Si(100)-(2×1) passivated with one H per dimer atom (two per dimer) at an adsorbed HF coverage of 2.5 per nm², removal of one surface atom as SiF2(g), lateral cell area of 1.18 nm² / rev-vdW-DF2//r2SCAN+rVV10 (remark: not checked against measurements; a rebuilt layer, which a real surface needn't reach; an upper bound) / removal energy (at the easiest site found, with any ligands taken from the surface) 1.80 eV